| Crystal | Case | Method | Remark | Result |
|---|---|---|---|---|
| Si3H8* + Br* -> SiH3SiH2SiH2* + HBr* step on the Si-terminated C54-TiSi2(111) slab | - | harmonic transition-state theory on r²SCAN+rVV10//rev-vdW-DF2 | the same calculation in rev-vdW-DF2 missed its lab check on barriers | log10 of the site-normalized forward rate constant in s⁻¹ at unit coverages, 200 °C 0.0; log10 of the site-normalized forward rate constant in s⁻¹ at unit coverages, 300 °C 2.3; log10 of the site-normalized forward rate constant in s⁻¹ at unit coverages, 400 °C 4.0; log10 kb (s⁻¹ per site, unit coverages) at 300 °C 8.7 |
| TiN(100), N/Ti-terminated: C2H2* → 2 CH* | - | harmonic transition-state theory on optB88-vdW//rev-vdW-DF2 | the same calculation in rev-vdW-DF2 missed its lab check on barriers | log10(kf/s⁻¹) at 200 °C -3.1; log10(kf/s⁻¹) at 300 °C -0.4; log10(kf/s⁻¹) at 400 °C 1.6; log10 kb (s⁻¹ per site, unit coverages) at 300 °C 8.6; log10 of the probability of reaction per surface impingement from the gas at 300 °C -11.7 |
| reaction Ru(CH3)Cp(CO)2* + H* → Ru(CH3)(CO)2* + CpH* on Ru(0001) | - | harmonic transition-state theory on r²SCAN+rVV10//rev-vdW-DF2 | the same calculation in rev-vdW-DF2 missed its lab check on barriers; only an estimate, as no saddle converged | log10 of the site-normalized forward rate constant in s⁻¹ at unit coverages, 200 °C 2.8; log10 of the site-normalized forward rate constant in s⁻¹ at unit coverages, 300 °C 4.8; log10 of the site-normalized forward rate constant in s⁻¹ at unit coverages, 400 °C 6.1; log10 kb (s⁻¹ per site, unit coverages) at 300 °C 1.4 |
| the reaction Mo(OH)* + H* → Mo* + H2O* on Mo(111) | - | harmonic transition-state theory on rev-vdW-DF2 | this method missed its lab check on barriers; the saddle is only one stage's, and another may be higher; DFT didn't follow the whole path | log10 of the site-normalized forward rate constant in s⁻¹ at unit coverages, 200 °C -5.8; log10 of the site-normalized forward rate constant in s⁻¹ at unit coverages, 300 °C -2.4; log10 of the site-normalized forward rate constant in s⁻¹ at unit coverages, 400 °C -0.1; log10 kb (s⁻¹ per site, unit coverages) at 300 °C 9.8 |
| elementary step cyclo[CH2CH2CH2CH2CH2CH2CH2CH]* → cyclo[CH2CH2CH2CH2CH2CH2CHCH]* + H* on the Ir(211) surface | - | harmonic transition-state theory on optB88-vdW//rev-vdW-DF2 | the same calculation in rev-vdW-DF2 missed its lab check on barriers | log10(kf/s⁻¹) at 200 °C 9.8; log10(kf/s⁻¹) at 300 °C 10.4; log10(kf/s⁻¹) at 400 °C 10.9; log10 kb (s⁻¹ per site, unit coverages) at 300 °C 2.9 |
| the reaction CH3I* → CH3* + I* on Al/Sc-terminated Al3Sc(111) | - | harmonic transition-state theory on RPBE//rev-vdW-DF2 | - | log10(kf/s⁻¹) at 200 °C 4.8; log10(kf/s⁻¹) at 300 °C 6.2; log10(kf/s⁻¹) at 400 °C 7.1; log10 kb (s⁻¹ per site, unit coverages) at 300 °C -4.5; log10 of the probability of reaction per surface impingement from the gas at 300 °C -7.3 |
| MoBr4* + H* -> MoBr3* + HBr* step on the Si-terminated tetragonal MoSi2(112) slab | - | harmonic transition-state theory on RPBE//rev-vdW-DF2 | only an estimate, as no saddle converged; further bonds break past the saddle | log10 of the site-normalized forward rate constant in s⁻¹ at unit coverages, 200 °C -1.9; log10 of the site-normalized forward rate constant in s⁻¹ at unit coverages, 300 °C 0.7; log10 of the site-normalized forward rate constant in s⁻¹ at unit coverages, 400 °C 2.6; log10 kb (s⁻¹ per site, unit coverages) at 300 °C -3.9 |
| the reaction SiH3SiH2SiH2* → SiH3SiH2* + SiH2* on Ru/Si-terminated CsCl-type RuSi(110) | - | harmonic transition-state theory on r²SCAN+rVV10//rev-vdW-DF2 | the same calculation in rev-vdW-DF2 missed its lab check on barriers; an adsorbate has partly split; the barrier may be too low, as DFT didn't follow the whole path | log10(kf/s⁻¹) at 200 °C 3.8; log10(kf/s⁻¹) at 300 °C 5.4; log10(kf/s⁻¹) at 400 °C 6.6 |
| reaction ring-C6* → chain-C6* on Al-terminated θ-CuAl2(001) | chain-C6: a chain of bare carbon atoms, ring-C6: a ring of bare carbon atoms | harmonic transition-state theory on r²SCAN+rVV10//rev-vdW-DF2 | the same calculation in rev-vdW-DF2 missed its lab check on barriers; the surface itself rearranges | log10(kf/s⁻¹) at 200 °C 0.8; log10(kf/s⁻¹) at 300 °C 3.1; log10(kf/s⁻¹) at 400 °C 4.7 |
| NH3(ads) → NH2(ads) + H(ads) on Rh(111) at a NH precoverage of 7.9 nm⁻² | 1.01 nm² cell | harmonic transition-state theory on r²SCAN+rVV10//rev-vdW-DF2 | the same calculation in rev-vdW-DF2 missed its lab check on clean surfaces' barriers; the layer rearranges into a higher form than its reference, and a lower one may exist; the slab's lower magnetic state isn't used | log10(kf/s⁻¹) at 200 °C 0.9; log10(kf/s⁻¹) at 300 °C 2.6; log10(kf/s⁻¹) at 400 °C 3.9; log10 kb (s⁻¹ per site, unit coverages) at 300 °C 9.4; log10 of the reactive sticking coefficient at 300 °C, neglecting site blocking by the layer -8.5 |
| reaction Al(CH3CH(CH2)CH3)* → Al* + CH3CH(CH2)CH3* on Al/Ir-terminated IrAl(110) | - | harmonic transition-state theory on rev-vdW-DF2 | this method missed its lab check on barriers; a much lower path may exist | log10(kf/s⁻¹) at 200 °C -3.1; log10(kf/s⁻¹) at 300 °C -0.3; log10(kf/s⁻¹) at 400 °C 1.6; log10 kb (s⁻¹ per site, unit coverages) at 300 °C 6.0 |
| loss of one H atom from adsorbed Ta(C2H5)(CH3)3Cl to the surface, forming Ta(C2H4)(CH3)3Cl* and H*, on Al-terminated Al3Ta(110) | - | harmonic transition-state theory on optB88-vdW//rev-vdW-DF2 | the same calculation in rev-vdW-DF2 missed its lab check on barriers; the barrier may be far too high, as the path may not begin at the reactant's lowest pose; further bonds break past the saddle | log10(kf/s⁻¹) at 200 °C 4.4; log10(kf/s⁻¹) at 300 °C 5.8; log10(kf/s⁻¹) at 400 °C 6.9; log10 kb (s⁻¹ per site, unit coverages) at 300 °C 8.3 |
| SiCl* dissociation to Cl* + Si* over Si-terminated NbSi2(10-12) | - | harmonic transition-state theory on rev-vdW-DF2 | this method missed its lab check on barriers | log10(kf/s⁻¹) at 200 °C 5.3; log10(kf/s⁻¹) at 300 °C 6.6; log10(kf/s⁻¹) at 400 °C 7.5; log10 kb (s⁻¹ per site, unit coverages) at 300 °C 6.1 |
| reaction Ni(tmeda)* → Ni* + tmeda* on Ni/Si-terminated NiSi(111) | tmeda: tetramethylethylenediamine | harmonic transition-state theory on rev-vdW-DF2 | this method missed its lab check on barriers | log10(kf/s⁻¹) at 200 °C 4.9; log10(kf/s⁻¹) at 300 °C 6.5; log10(kf/s⁻¹) at 400 °C 7.7; log10 kb (s⁻¹ per site, unit coverages) at 300 °C 10.2 |
| elementary step cyclo[CH(SiI3)CHCHCHCH]* → cyclo[CH(SiI2)CHCHCHCH]* + I* on the Co/Si-terminated CoSi(100) surface | - | harmonic transition-state theory on rev-vdW-DF2 | this method missed its lab check on barriers; the barrier may be too low, as DFT didn't follow the whole path | log10(kf/s⁻¹) at 200 °C 10.7; log10(kf/s⁻¹) at 300 °C 11.1; log10(kf/s⁻¹) at 400 °C 11.3; log10 of the probability of reaction per surface impingement from the gas at 300 °C 0.0 |
| the reaction COOH* → CO* + OH* on Si-terminated IrSi(011) (axes b < a < c) | - | harmonic transition-state theory on optB88-vdW//rev-vdW-DF2 | the same calculation in rev-vdW-DF2 missed its lab check on barriers; the saddle is mainly another motion than the bond's breaking | log10(kf/s⁻¹) at 200 °C 3.7; log10(kf/s⁻¹) at 300 °C 5.5; log10(kf/s⁻¹) at 400 °C 6.7; log10 kb (s⁻¹ per site, unit coverages) at 300 °C -3.9 |
| surface reaction SiCl3N(CH3)2(a) → N(CH3)2(a) + SiCl3(a) over Ni-terminated Ni2Si(100) (δ phase, axes b < a < c) | - | harmonic transition-state theory on rev-vdW-DF2 | this method missed its lab check on barriers; DFT didn't follow the whole path | log10(kf/s⁻¹) at 200 °C 4.1; log10(kf/s⁻¹) at 300 °C 5.6; log10(kf/s⁻¹) at 400 °C 6.6; log10 kb (s⁻¹ per site, unit coverages) at 300 °C 0.8; log10 of the probability of reaction per surface impingement from the gas at 300 °C -1.2 |
| reaction Ti(CH3NCH2)(N(CH3)2)Cl2* → Ti(N(CH3)2)Cl2* + CH3NCH2* on Al-terminated Al3Ti(110) | - | harmonic transition-state theory on r²SCAN+rVV10//rev-vdW-DF2 | the same calculation in rev-vdW-DF2 missed its lab check on barriers | log10(kf/s⁻¹) at 200 °C 8.6; log10(kf/s⁻¹) at 300 °C 9.5; log10(kf/s⁻¹) at 400 °C 10.1; log10 kb (s⁻¹ per site, unit coverages) at 300 °C 10.5 |
| the reaction Al(CH3CH(CH2)CH3)2Cl* → Al(CH3CH(CH2)CH3)2* + Cl* on Al-terminated γ-TiAl(110) | - | harmonic transition-state theory on rev-vdW-DF2 | this method missed its lab check on barriers | log10(kf/s⁻¹) at 200 °C 10.8; log10(kf/s⁻¹) at 300 °C 11.1; log10(kf/s⁻¹) at 400 °C 11.4; log10 kb (s⁻¹ per site, unit coverages) at 300 °C 11.8; log10 of the probability of reaction per surface impingement from the gas at 300 °C 0.0 |
| the reaction Al(N(CH3)2)F2* → Al(N(CH3)2)F* + F* on Al/Co-terminated CoAl(110) | - | harmonic transition-state theory on RPBE//rev-vdW-DF2 | no saddle was found on the path | log10(kf/s⁻¹) at 200 °C 6.0; log10(kf/s⁻¹) at 300 °C 7.4; log10(kf/s⁻¹) at 400 °C 8.5; log10 kb (s⁻¹ per site, unit coverages) at 300 °C 11.8; log10 of the probability of reaction per surface impingement from the gas at 300 °C -1.7 |
| the reaction Mo(NH)Cl3* → Mo(NH)Cl2* + Cl* on Mo/N-terminated β-Mo2N(001) | - | harmonic transition-state theory on rev-vdW-DF2 | this method missed its lab check on barriers; the program warned about an electronic state | log10(kf/s⁻¹) at 200 °C 8.1; log10(kf/s⁻¹) at 300 °C 9.0; log10(kf/s⁻¹) at 400 °C 9.6; log10 kb (s⁻¹ per site, unit coverages) at 300 °C 9.5 |
| the reaction Al(N(CH3)2)2* + RhCl3* → Al(N(CH3)2)2Cl* + RhCl2* on Al/Rh-terminated RhAl(110) | - | harmonic transition-state theory on r²SCAN+rVV10//rev-vdW-DF2 | the same calculation in rev-vdW-DF2 missed its lab check on barriers; the path may rise further; only an estimate, as no saddle converged | log10 of the site-normalized forward rate constant in s⁻¹ at unit coverages, 200 °C 9.5; log10 of the site-normalized forward rate constant in s⁻¹ at unit coverages, 300 °C 10.2; log10 of the site-normalized forward rate constant in s⁻¹ at unit coverages, 400 °C 10.6; log10 kb (s⁻¹ per site, unit coverages) at 300 °C 2.1 |
| CoSi2(110), Co/Si-terminated: C2H6* → 2 CH3* | - | harmonic transition-state theory on rev-vdW-DF2 | this method missed its lab check on barriers | log10(kf/s⁻¹) at 200 °C -14.1; log10(kf/s⁻¹) at 300 °C -9.7; log10(kf/s⁻¹) at 400 °C -6.6; log10 kb (s⁻¹ per site, unit coverages) at 300 °C -9.8; log10 of the probability of reaction per surface impingement from the gas at 300 °C -21.7 |
| decomposition of surface-bound C2H5 to surface-bound CH3 and CH2 on silicon-terminated Mo5Si3(110) | - | harmonic transition-state theory on rev-vdW-DF2 | this method missed its lab check on barriers | log10(kf/s⁻¹) at 200 °C -9.3; log10(kf/s⁻¹) at 300 °C -5.4; log10(kf/s⁻¹) at 400 °C -2.7; log10 kb (s⁻¹ per site, unit coverages) at 300 °C -5.8 |
| loss of one H atom from adsorbed C2H2 to the surface, forming CHC* and H*, on Si-terminated NiSi2(111) | - | harmonic transition-state theory on rev-vdW-DF2 | this method missed its lab check on barriers | log10(kf/s⁻¹) at 200 °C -1.2; log10(kf/s⁻¹) at 300 °C 1.4; log10(kf/s⁻¹) at 400 °C 3.2; log10 kb (s⁻¹ per site, unit coverages) at 300 °C 7.4; log10 of the probability of reaction per surface impingement from the gas at 300 °C -0.2 |
| reaction H2* → 2 H* on Al/Ni-terminated NiAl(110) precovered with 8.5 Cl per nm² | 0.94 nm² cell | harmonic transition-state theory on rev-vdW-DF2 | this method missed its lab check on clean surfaces' barriers | log10(kf/s⁻¹) at 200 °C 2.3; log10(kf/s⁻¹) at 300 °C 3.6; log10(kf/s⁻¹) at 400 °C 4.4; log10 kb (s⁻¹ per site, unit coverages) at 300 °C 12.2; log10 of the reactive sticking coefficient at 300 °C, neglecting site blocking by the layer -8.0 |
| the reaction BH2OC(CH3)(CHC(CH3)(O))* → BHOC(CH3)(CHC(CH3)(O))* + H* on Co(0001) | - | harmonic transition-state theory on r²SCAN+rVV10//rev-vdW-DF2 | the same calculation in rev-vdW-DF2 missed its lab check on barriers | log10(kf/s⁻¹) at 200 °C 9.6; log10(kf/s⁻¹) at 300 °C 10.3; log10(kf/s⁻¹) at 400 °C 10.8; log10 kb (s⁻¹ per site, unit coverages) at 300 °C 8.5; log10 of the probability of reaction per surface impingement from the gas at 300 °C 0.0 |
| the reaction CCHCHCHCC* → CHCHCHC* + C2* on Si-terminated tetragonal WSi2(112) | - | harmonic transition-state theory on RPBE//rev-vdW-DF2 | - | log10(kf/s⁻¹) at 200 °C -4.5; log10(kf/s⁻¹) at 300 °C -1.4; log10(kf/s⁻¹) at 400 °C 0.8; log10 kb (s⁻¹ per site, unit coverages) at 300 °C 5.2 |